Simulation summary

WHfN2 (P-6, #174), +1.6% equibiaxial strain in (0001)
functional: PBE
computed VBM–CBM gap: 0.00 eV

AuMn (Pm-3m, #221)
functional: LAK
remark: not the ground state
computed VBM–CBM gap: 0.00 eV
expt.: AuMn (phase not stated): band gap = 0 eV (metallic, no gap)

wurtzite ZnS (P63mc)
functional: PBE0@PBE
computed VBM–CBM gap: 3.95 eV
expt.: band gap = 3.91 eV (2H, 2 K, gap at Gamma)

Al2ScGaO6 (R3, #146), -1.5% equibiaxial strain in (0001)
functional: GLLB-SC
computed VBM–CBM gap: 8.05 eV

Pb2HfTiO6 (P4/mmm)
functional: PBE+rVV10L
computed VBM–CBM gap: 1.63 eV

HfF2I2 (Cmmm, #65), -0.8% axial strain in the [100] direction
functional: HSE06@PBE
computed VBM–CBM gap: 2.69 eV

CdRbSb (P4/nmm, #129), +2.4% equibiaxial strain in (001)
functional: PBE0
computed VBM–CBM gap: 0.00 eV

Mo2WSi6 (C222, #21), ε = +1.6% along [010], all other strain components zero
functional: TPSS
computed VBM–CBM gap: 0.00 eV

calcite CaCO3 (R-3c), -0.8% biaxial strain in the (0001) plane
functional: HSE06@PBE
computed VBM–CBM gap: 7.20 eV

TiSTe, two-dimensional crystal
functional: HSEsol
computed VBM–CBM gap: 0.00 eV

NiPt2Co2Fe5 (P4/mmm, #123)
functional: PBEsol
computed VBM–CBM gap: 0.00 eV

gamma-Si3N4 (Fd-3m, #227), -0.8% equibiaxial strain in (001)
functional: HSE06@PBE
computed VBM–CBM gap: 4.72 eV
expt.: unstrained Si3N4 (γ, spinel, Fd-3m): band gap = 5.05 eV (direct)